DFT-r2SCAN predicts that H interstitial near the polar-face interfaces of SiO2 on 4H-SiC, model 3 (3.1 Å into the amorphous SiO2 from interface 1, the Si face, (0001), of 4H-SiC against SiO2, bonded to 1 O at charge +1, bonded to 1 Si at charge -1, Fermi level at the VBM of 4H-SiC, against H2 molecules) (remark: one site in one model; its depth differs with its charge; not checked against measurements) has a formation energy (charge +1) of -0.08 eV. rev-vdW-DF2 predicts that SiH2CH3 adsorbed on a PtSi(011) slab (axes b < a < c), Si-terminated and precovered with 15.8 Si per nm² (A = 1.58 nm²) (remark: this method missed its lab check on clean surfaces; the surface itself rearranges; the layer rearranges into a lower form than its reference; the search may have missed a lower arrangement of the layer) has a formation energy (against CH4(g), SiH4(g) and H2(g)) of -0.72 eV and a change in adsorption energy from the clean surface (positive if weaker) of 0.05 eV.